DFT results

Within HSE, Ba3Bi2(PO4)4 (C2/c, no. 15) is found to have a heat of formation of -2.53 eV/atom. Within r²SCAN, alpha-La2S3 is found to have an electronic part of the relative permittivity (ε_el) of 6.89. Measurements on La2S3 (γ, Th3P4-defect structure, I-43d) find an electronic permittivity of 7. Within r²SCAN, the (001) surface of Ba2AlSi (Amm2) is found to have an adsorption energy of intact NH3 (r²SCAN) of -0.54 eV. LiAs (P21/c, no. 14) was studied in r2SCAN+rVV10, where its magnetic moment equals 0.00 Bohr magnetons per atom. InSbBr6 (C2, no. 5) was studied in r2SCAN+rVV10, where its crystal density equals 4.60 g/cm³, its formation energy with respect to competing phases equals 15 meV atom⁻¹ and its atomisation energy per atom equals 2.61 eV/atom. Within RPBE, a (001) slab of Ta4N5 (I4/m, no. 87) is found to have a RPBE-calculated hydrogen adsorption energy ΔE_H* of -0.112 eV. Within RPBE, a (110) slab of Pd8Ge (I4/mmm, no. 139) is found to have a specific surface energy of 1.08 J/m^2. Mg3ZnV16O36 (P1, no. 1) was studied in r2SCAN+U, where its heat of formation equals -2.46 eV/atom. Zr4Si3Sb5 (P-42m, no. 111) was studied in r²SCAN, where its G-modulus equals 79 GPa and its elastic modulus (E) equals 190 GPa. Within r²SCAN, Zr6In2N (Fm-3m, no. 225) is found to have a crystal density of 7.19 g/cm³, a formation energy with respect to competing phases of 79 meV atom⁻¹, an atomisation energy per atom of 5.49 eV/atom and a N(E_F) of 0.92 per eV per atom. RaMn23F48 (P1, no. 1) was studied in r2SCAN+U, where its crystal density equals 4.19 g/cm³. Within r²SCAN, Cu2CdSiTe2Se2 (Fmm2) is found to have a r2SCAN electronic dielectric constant of 9.74. The (10-10) surface of Ti3Cr2Ge3 (P63/mcm) (no spin) was studied in r2SCAN+rVV10, where its specific surface energy equals 2.22 J/m^2. Ra6VO8 (Fm-3m, no. 225) was studied in r²SCAN, where its magnetic moment equals 0.00 Bohr magnetons per atom. Within HSEsol, Mg15HgTe8S8 (C2, no. 5) is found to have a calculated E_g (with SOC) of 2.77 eV, a crystal density of 3.51 g/cm³ and a formation energy with respect to competing phases of 74 meV atom⁻¹. AgMg2InSe4 (Pmn21, no. 31) was studied in r²SCAN, where its volume per atom equals 27.2 Å³/atom. Within r²SCAN, the neutral point defect V_La in La3Pd4Si4 (Immm, no. 71) (La-rich regime) is found to have an E_form of 4.26 eV. Within HSE, palmierite-type Ba3Nb2O8 is found to have a calculated minimum direct energy gap of 6.23 eV, a calculated E_g (with SOC) of 6.14 eV, a crystal density of 5.30 g/cm³ and a formation energy with respect to competing phases of 8 meV atom⁻¹. Nb3Mo (Pm-3n, no. 223) was studied in r²SCAN, where its calculated electronic band gap equals 0.00 eV. ordered Ga0.5Al0.5N (P3m1, no. 156) was studied in r²SCAN, where its heat of formation equals -1.13 eV/atom. Within r²SCAN, the point defect He_i in Zr5Al3N (P63/mcm, no. 193) is found to have a change in total magnetic moment of the cell on adding one He atom of 0.00 μ_B. Within r²SCAN, Ba3SnO4 (Pnma, no. 62) is found to have a magnetic moment of 0.00 Bohr magnetons per atom. AgCu7P8N16 (I-4, no. 82) was studied in r²SCAN, where its Debye sound velocity equals 4.80 km s⁻¹, its longitudinal sound velocity along the fastest direction equals 8.41 km s⁻¹, its minimum sound velocity over all directions equals 3.69 km s⁻¹, its characteristic acoustic impedance of the polycrystalline material equals 43.6 MRayl and its Cahill–Watson–Pohl κ_L,min at T = 300 K equals 1.49 W/m-K. Ru4AlSi3 (I4/mmm, no. 139) was studied in r²SCAN, where its volume per atom equals 12.5 Å³/atom. Within r²SCAN, Mn13Fe2 (P-1) is found to have a heat of formation of 0.04 eV/atom. Within r²SCAN, the (110) surface of MgCuZn (Imma) is found to have an electron work function of 3.95 eV. β-HgS (F-43m, no. 216) was studied in r²SCAN, where its magnetic moment equals 0.00 Bohr magnetons per atom. Within r²SCAN, BaSn(AsO4)2 (C2/m, no. 12) is found to have a bulk modulus B of 58 GPa. MnIr8 (I4/mmm, no. 139) was studied in r²SCAN, where its crystal density equals 20.87 g/cm³, its formation energy with respect to competing phases equals 26 meV atom⁻¹, its atomisation energy per atom equals 6.79 eV/atom and its N(E_F) equals 0.71 per eV per atom. Within r²SCAN, a (015) slab of TiW3 (Immm, no. 71) is found to have a specific surface energy of 3.42 J/m^2. PdPt6Sb (Fm-3m, no. 225) was studied in r²SCAN, where its magnetic moment equals 0.00 Bohr magnetons per atom. A (100) slab of MgZr3 (Pm-3m, no. 221) was studied in the study of a molecule's splitting in DFT (r2SCAN, on a path from the gas that only a learned potential relaxed) (remark: on the Zr side of (100)), where its E_a(H2(g) dissociative adsorption, r2SCAN) equals 0 eV.